Calculated properties

1. Zr3Ir2NiZn2Ga (space group Cm, no. 8), Sc_Zr center (site 1 of 2), sublattice concentration 1/9: vdW-DF3-opt1 electronic density of states near the Fermi level (within about 0.4 eV) 0.653 states/eV per atom
2. Hf2ZrNbS8 (space group P-3m1, no. 164), Se_S center (site 1 of 4), sublattice concentration 1/24: rVV10 energy of substitution 0.7 eV
3. K2NiF4-type Ca2SiO4: PBEsol theoretical Eg 4.3 eV
4. MgPbS2 (space group R-3m, no. 166): r2SCAN+rVV10 hole conductivity effective mass (directional harmonic mean) 0.341 m0
5. RbK2Cu3As2 (space group R-3m, no. 166), Sn_As center, sublattice concentration 1/8: PBEsol (remark: doubtful) total spin magnetic moment of the cell 0.405 μ_B, highest spin magnetic moment among all atomic sites 0.058 μ_B
6. Ti2CuAl3 (space group P63/mmc), neutral Al vacancy, 36-atom cell, from the pure elements: r²SCAN formation energy E_f 2.4 eV
7. Hf2Te3 (space group R-3, no. 148), Va_Hf^{0} center (7-fold site), 30 atoms per supercell: HSE06 electronic density of states near the Fermi level (within about 0.4 eV) 0.307 states/eV per atom
8. TlMnAsI6 (space group P312, no. 149): PBEsol second-order elastic constant C33 15.58 GPa, second-order elastic constant C44 8.27 GPa, highest spin magnetic moment among all atomic sites 4.420 μ_B, ν (Hill average) 0.317, longitudinal wave velocity of the polycrystalline aggregate 2.208 km/s, polycrystalline shear wave velocity 1.144 km/s
9. ordered Sn0.4375Ge0.375Si0.1875 (space group P3m1, no. 156): PBEsol electronic density of states near the Fermi level (within about 0.4 eV) 0.174 states/eV per atom
10. CrTi2MoN4 (11-20) surface (space group P3m1, no. 156), film thickness 5.6 Å: HSE06 net magnetization 0.2 μ_B/atom
11. YHfPt4Ga2 (11-20) surface (space group P-6m2, no. 187), film thickness 10.7 Å: PBEsol electronic density of states near the Fermi level (within about 0.2 eV) 0.591 states/eV per atom
12. Ga5ScN6 (space group C2/m): HSE06 V/N 10 Å3/atom
13. Mg2GeO4 (space group I41/amd, no. 141), Mo_Ge center, sublattice concentration 1/4: mBJ total spin magnetic moment of the cell 2 μ_B, highest spin magnetic moment among all atomic sites 1.596 μ_B
14. Ba2Sr2O3 (space group Cmm2): r²SCAN theoretical Eg 0.5 eV
15. MgAuBiTe3 (space group P21/m, no. 11): HSE06 theoretical Eg 0.0 eV
16. CoAl5 (space group P-3m1, no. 164), Ge_Al center (site 2 of 3), sublattice concentration 1/20: HSE06 (remark: doubtful: it includes the strain energy of another functional's geometry) energy of substitution 0.6 eV
17. PbSb2O6 (space group P-31m): PBEsol ΔHf -1.5 eV atom⁻¹
18. Ti8C5 (space group R-3m): PBEsol unit cell dimension a 6.075 Å, lattice constant c 14.73 Å [experiment: a = 6.115, c = 14.9 Å (trigonal ordered)]
19. CsMgBi (100) surface (space group P4/nmm, no. 129), film thickness 10.0 Å: r²SCAN E_vac − E_VBM 3.1 eV
20. ordered InAs0.2Sb0.8 (space group Imm2, no. 44): r2SCAN+rVV10 (remark: doubtful: it includes the strain energy of another functional's geometry) ΔHf -0.2 eV atom⁻¹
21. CsMg4As3 (space group P4/mmm, no. 123), Ge_As center (8-fold site), sublattice concentration 1/12: HSE06 theoretical width of the largest electronic gap close to EF 1.716 eV, theoretical energy separation between the highest filled and lowest empty states 0.000 eV
22. RuIr (110) surface (space group I41/amd, no. 141), film thickness 5.4 Å: LDA (remark: doubtful: it includes the strain energy of another functional's geometry) γ_surf 3.8 J m-2
23. tetragonal Pt2Si, Ag_Si center, sublattice concentration 1/8: optB86b-vdW electronic density of states near the Fermi level (within about 0.4 eV) 0.290 states/eV per atom
24. AuCu3In (space group Imma), (001) surface, 12.7 Å film: HSE06 electronic density of states near the Fermi level (within about 0.2 eV) 0.223 states/eV per atom
25. Ca3Ga4Al2 (010) surface (space group C2/m, no. 12), film thickness 4.4 Å: r²SCAN vacuum work function 2.6 eV
26. Ag4Al (space group I4/m), (110) surface, 9.0 Å film: LDA γ_surf 1.6 J m-2
27. YNiGe2 (001) surface (space group Cmcm, no. 63), film thickness 6.2 Å: r²SCAN theoretical Eg 0.0 eV
28. Cu2Al2SSe3 (space group C2, no. 5), Co_Cu center, x_Co = 12.5%: DD-RSH-CAM theoretical width of the largest electronic gap close to EF 2.263 eV, theoretical energy separation between the highest filled and lowest empty states 2.263 eV, total spin magnetic moment of the cell 2 μ_B, highest spin magnetic moment among all atomic sites 1.972 μ_B
29. wurtzite CdTe (space group P63mc), Co substituting for Cd, 1 in 18: r²SCAN energy of substitution 1.3 eV
30. LiLuSTe (space group P3m1), (11-20) surface, 12.2 Å film: AM05 E_vac − E_VBM 4.8 eV
31. Cs2NaTiCl6 (110) surface (space group Fm-3m, no. 225), film thickness 7.3 Å: HSE06 net magnetization 0.1 μ_B/atom
32. MgZr3Ni8 (space group Cm, no. 8): TM electronic density of states near the Fermi level (within about 0.4 eV) 0.789 states/eV per atom